First-principles data

a slab model of the monoclinic HfO2 (-101) surface (P21/c, free-standing, 8 cation layers) (surface loading of 1 HF for every 35 Å² of each face) was studied in HSE06 on r2SCAN+rVV10 geometries (remark: not checked against measurements), where its surface energy (mean of both faces, relative to the crystal and free HF at 0 K) equals 0.31 J/m2, its energy relative to the bulk monoclinic (P21/c) phase and free HF at 0 K equals 84.3 meV per cation and its energy change from the bare film (per HF taken up, negative if favorable) equals -2.502 eV.
Within one-shot HSE06 on r2SCAN+rVV10 orbitals and geometries, a free-standing (112) slab of tetragonal (P42/nmc) Hf0.5Zr0.5O2 with 8 cation layers (Miller indices referred to a 3.6 × 3.6 × 5.2 Å cell, alternating Hf and Zr planes, 3 O replaced by NH per 37 Å² cell on each surface) (remark: not checked against measurements) is found to have a surface energy (mean of both faces, relative to the crystal and free NH3 and H2O at 0 K) of 2.64 J/m2, an energy relative to the bulk monoclinic (P21/c) phase and free NH3 and H2O at 0 K of 882.0 meV per cation and an energy of the crystal that it was cut from relative to the bulk monoclinic (P21/c) phase of 125.9 meV per cation.
a freestanding (111)-oriented film of cubic ZrO2 (P-43m, 4 cation layers thick) (bare surfaces, constrained to its original symmetry) was studied in LDA on r2SCAN+rVV10 geometries (remark: not checked against measurements; keeps its phase only while its symmetry is held), where its surface energy (mean of both faces) equals 1.36 J/m2, its energy relative to the bulk monoclinic (P21/c) phase equals 545.1 meV per cation and its magnitude of the difference between its faces' vacuum levels equals 0.06 eV.
a freestanding anatase-phase (I41/amd) TiO2 nanosheet with (101) faces and 4 cation layers (2×1 cell, with 1 × (O replaced by 2 F) on each face per 39 Å² cell) was studied in one-shot HSE06 on r2SCAN+rVV10 orbitals and geometries (remark: not checked against measurements), where its surface energy (mean of both faces, relative to the crystal and free HF and H2O at 0 K) equals 0.03 J/m2, its energy change from the bare film (per O replaced by 2 F, taking up HF and giving off H2O, negative if favorable) equals -1.326 eV and its change in ionisation energy from the bare film (from the bulk band edge, mean of both faces) equals 1.04 eV.
The (110) surface of CoSi (P213) (outer planes as cut: Co/CoSi/Si/Si at depths of 0.0/0.7/1.2/1.6 Å) was studied in RPBE//rev-vdW-DF2 (remark: not checked against measurements), where its surface energy equals 2.27 J/m2.